* diamond cubic silicon, carbon–antimony complex (Cᵢ–Sb_Si), charge +1, atom: Sb with 4 Si at 2.57 to 2.69 Å, part of the defect: PBEsol ΔSCF on r2SCAN geometries (remark: such values missed their lab check, which had only other elements; one k-point can split like atoms by about 0.3 eV) Sb 3d core-level shift with respect to Sb_Si in the +1 charge state -0.07 eV